reconstructed m-HfO$_{2}$(001) (initially bare) with 2.8 O→S substitutions per nm², recoil ejection of S from the surface, kick along the outward normal to the S atom, which has 2 S-Hf bonds to the surface and is outermost, 1.06 nm² cell at 0 K, one trajectory after a recoil of 8.662 eV by r2SCAN molecular dynamics -> height gained by the sulfur atom after 7.59 fs 0.54 angstrom, height gained by the sulfur atom after 15.97 fs 1.07 angstrom, height gained by the sulfur atom after 24.22 fs 1.51 angstrom, height gained by the sulfur atom after 36.74 fs 2.04 angstrom, height gained by the sulfur atom after 53.17 fs 2.57 angstrom, height gained by the sulfur atom after 71.17 fs 3.04 angstrom